Crystal & Case & Theory & Remark & Result \\
\hline
amorphous ternary oxide containing gallium and zinc in a mole ratio of 2 to 1 & O atom (bonded to 3 Ga and 1 Zn; to 3 Ga without the defect; 2.61 Å from the defect) at interstitial H (charge -1; as a hydroxyl; nearest metals Ga at 2.4 Å, Zn at 2.7 Å, Ga at 2.8 Å, Ga at 3.0 Å and Ga at 3.0 Å) & r2SCAN & such values missed their lab check; a learned potential made the glass; metals trap two of the electrons & nuclear quadrupole coupling constant C_Q of ¹⁷O 1.16 MHz; electric-field-gradient (EFG) asymmetry η 0.82 \\
amorphous ternary oxide containing gallium and zinc in a mole ratio of 1 to 2 & O atom (bonded to 1 Ga and 2 Zn; 3.22 Å from the defect) at an O vacancy with one H 2.4 Å away (charge -1; as H on metal; the missing O was bonded to 1 Ga and 3 Zn; the metals nearest to the vacant site are Zn at 1.6 Å, Ga at 1.8 Å, Zn at 2.0 Å, Zn at 2.5 Å and Zn at 3.5 Å) & LAK on r2SCAN geometries & such values missed their lab check; a learned potential made the glass; metals trap two of the electrons, and in HSE06 such forms are almost never as stable as charge +1 & nuclear quadrupole coupling constant C_Q of ¹⁷O 5.41 MHz \\
amorphous In2O3 & O atom (bonded to 3 In at 2.14 to 2.17 Å), defect-free, quenched sample 5 & r2SCAN & such values missed their lab check; a learned potential made the glass; the sign means little, as η is near 1 & nuclear quadrupole coupling constant C_Q of ¹⁷O 4.78 MHz; electric-field-gradient (EFG) asymmetry η 0.96 \\
amorphous ternary oxide containing indium and gallium in a mole ratio of 1 to 5 & O atom (bonded to 1 In and 2 Ga; 2.44 Å from the defect) at interstitial H (charge -1; as H on metal; nearest metals Ga at 1.5 Å, Ga at 2.6 Å, Ga at 2.7 Å, In at 2.8 Å and Ga at 3.1 Å) & HSE06 on r2SCAN geometries & such values missed their lab check; a learned potential made the glass; usually not the lowest form at this charge; includes a lasting rearrangement of the glass & nuclear quadrupole coupling constant C_Q of ¹⁷O 5.55 MHz \\
amorphous ternary oxide containing indium and gallium in a mole ratio of 2 to 1 & O atom (bonded to 3 In and 1 Ga at 1.98 to 2.27 Å), defect-free quenched configuration #8 & HSE06 on r2SCAN geometries & such values missed their lab check; a learned potential made the glass & nuclear quadrupole coupling constant C_Q of ¹⁷O 2.93 MHz \\
a-InGaZnO (In:Ga:Zn = 3:1:1) & O atom (bonded to 2 In and 1 Ga at 1.89 to 2.18 Å), defect-free quenched configuration #5 & HSE06 on r2SCAN geometries & such values missed their lab check; a learned potential made the glass & nuclear quadrupole coupling constant C_Q of ¹⁷O 3.81 MHz \\
a-InGaZnO (In:Ga:Zn = 1:2:1) & O atom (bonded to 2 Ga and 1 Zn at 1.79 to 2.02 Å), defect-free quenched configuration #8 & HSE06 on r2SCAN geometries & such values missed their lab check; a learned potential made the glass & nuclear quadrupole coupling constant C_Q of ¹⁷O -5.38 MHz \\
amorphous In-Zn oxide (In:Zn = 1:3) & O atom (bonded to 1 In and 3 Zn; 3.09 Å from the defect) at two interstitial H from a split H2 (charge 0; as one H on metal and a hydroxyl; the metals nearest to either H are Zn at 1.6 Å, Zn at 1.7 Å, Zn at 2.5 Å, Zn at 2.5 Å and In at 2.7 Å) & HSE06 on r2SCAN geometries & such values missed their lab check; a learned potential made the glass; includes a lasting rearrangement of the glass & nuclear quadrupole coupling constant C_Q of ¹⁷O -2.28 MHz \\